Computed values

When an F atom (bonded to Cl) of intact adsorbed ClF3 on hydroxylated monoclinic ZrO2(-111), with 4.5 bridging OH per nm² (coverage 0.75 per nm²) is calculated with r2SCAN ΔSCF on r2SCAN+rVV10 geometries (remark: not checked against measurements; at best metastable, as a reacted form is lower), the initial-state part of the F 1s shift (relative to F bonded to Cl in gaseous ClF3, 1.61 Å from its heavy neighbour) is -3.64 eV. We ran r2SCAN ΔSCF on r2SCAN+rVV10 geometries on an F atom (bonded to S; one of 5 alike) of intact adsorbed SF6 on pristine (0001) facet of β-phase Si$_3$N$_4$ (surface concentration Γ = 0.67 nm⁻²) (remark: not checked against measurements; the surface is metastable, as it has a lower form; at best metastable, as a reacted form is lower) and found that its initial-state part of the F 1s shift (relative to F bonded to S in gaseous SF6) is 1.54 eV. We ran r2SCAN ΔSCF on r2SCAN+rVV10 geometries on an F atom (in F4S, which has no bond to the surface; bonded to S; one of 2 alike) of reacted SF6 (split into F4S (with no bond to the surface) and 2 × F (on Ti)) on TiN(111) with a complete NH monolayer at the would-be N positions (surface concentration Γ = 1.08 nm⁻²) (remark: not checked against measurements; an idealized termination; other products may be lower) and found that its initial-state part of the F 1s shift (relative to F bonded to S in gaseous SF6, after adding the adsorbate-free surface's work function) is -1.68 eV. When an F atom (in F4S, which has no bond to the surface; bonded to S; F-S 1.55 Å; one of 2 alike) of reacted SF6 (split into F4S (with no bond to the surface) and 2 × F (on Si)) on 2×1-reconstructed Si(100) slab with both atoms of every dimer singly F-terminated (surface concentration Γ = 0.85 nm⁻²) is calculated with r2SCAN ΔSCF on r2SCAN+rVV10 geometries (remark: not checked against measurements; other products may be lower), the initial-state part of the F 1s shift (relative to F bonded to S in gaseous SF6) is 1.21 eV.